First-principles data

We ran r2SCAN meta-GGA on Sc3Ir2Ni in Cmmm and found that its density of states within about 0.2 eV of the Fermi level is 0.459 states/eV per atom, its Drude plasma energy (mean over directions) is 4.841 eV and its resistivity times mean free path, ρλ (mean over directions) is 13.12 10⁻¹⁶ Ω m².
We ran SOGGA on BiSb3 in R-3m and found that its lowest optical phonon at the zone centre (negative if imaginary) is 29.47 cm⁻¹.